DFT results

Mn15RuN16 in Im-3m was studied in GGA-PBEsol (remark: not the ground state), where its electronic DOS in a window of about ±0.4 eV centered on the Fermi energy equals 0.645 states/eV per atom, its spin polarisation in the vicinity of the Fermi level equals -17.35 % and its highest spin moment of any atom equals 2.490 μ_B.
Within HISS, As1 Te1 in #225 is found to have an electronic DOS in a window of about ±0.4 eV centered on the Fermi energy of 0.432 states/eV per atom.
A neutral v_{In} center in intermetallic Mn2Pd4InSn in #166 (32-site supercell) was studied in r²SCAN, where its electronic DOS in a window of about ±0.4 eV centered on the Fermi energy equals 0.421 states/eV per atom, its spin polarisation in the vicinity of the Fermi level equals -9.75 % and its highest spin moment of any atom equals 4.194 μ_B.
Within HISS, Ag3Ga2 in R-3 (remark: doubtful) is found to have an electronic DOS in a window of about ±0.4 eV centered on the Fermi energy of 0.201 states/eV per atom.
A Co_{Pd} center in L12 VPd3 (1 of 24 replaced) was studied in r2SCAN+rVV10 (remark: doubtful: the cells may be in different spin or electronic states, so their differences needn't come from the stated change), where its electronic DOS in a window of about ±0.4 eV centered on the Fermi energy equals 0.886 states/eV per atom, its spin polarisation in the vicinity of the Fermi level equals 52.08 % and its highest spin moment of any atom equals 2.059 μ_B.
A neutral v_{Co} center in intermetallic CoPd6Zn in #123 (32-site supercell) was studied in r2SCAN+rVV10, where its electronic DOS in a window of about ±0.4 eV centered on the Fermi energy equals 0.896 states/eV per atom, its spin polarisation in the vicinity of the Fermi level equals -21.02 %, its net spin magnetic moment per cell equals 11.08 μ_B and its highest spin moment of any atom equals 2.310 μ_B.
A neutral Al_{Hf} center in Al3 Co1 Cu1 Hf3 Rh1 in #174 (27-site supercell) was studied in r²SCAN, where its electronic DOS in a window of about ±0.4 eV centered on the Fermi energy equals 0.405 states/eV per atom.
Pb substituting for Al (13-fold site) in Ti6Pt7Al16 in Fm-3m (1 in 16) was studied in GGA-PBEsol, where its electronic DOS in a window of about ±0.4 eV centered on the Fermi energy equals 0.365 states/eV per atom.
Within r²SCAN, Mn substituting for Cu in Pt7Cu2 in P-31m (1 in 6) is found to have an electronic DOS in a window of about ±0.4 eV centered on the Fermi energy of 0.950 states/eV per atom, a spin polarisation in the vicinity of the Fermi level of 2.95 %, a net spin magnetic moment per cell of 4.969 μ_B and a highest spin moment of any atom of 4.172 μ_B.
Within MVS, a neutral v_{Pd} center in intermetallic Zr4RuPd in #123 (24-site supercell) is found to have an electronic DOS in a window of about ±0.4 eV centered on the Fermi energy of 0.786 states/eV per atom.
Within r²SCAN, a Cu_{Rh} center in zirconium rhodium arsenide ZrRhAs in #62 (dopant: Cu, 25%) is found to have an electronic DOS in a window of about ±0.4 eV centered on the Fermi energy of 0.430 states/eV per atom.
Within HSE, Cu substituting for Ni in IrRhNi2Al4 in P4/mmm (1 in 8) is found to have an electronic DOS in a window of about ±0.4 eV centered on the Fermi energy of 0.267 states/eV per atom.